1. CHCOH/Ni(111) adsorption system: rev-vdW-DF2 nearest-neighbour C_ads–Ni_surf distance 1.95 angstrom, intramolecular C–H bond length of the adsorbed species 1.10 angstrom, length of the C–C bond in the adsorbed state 1.42 angstrom, intramolecular C–O bond length of the adsorbed species 1.36 angstrom, intramolecular O–H bond length of the adsorbed species 0.98 angstrom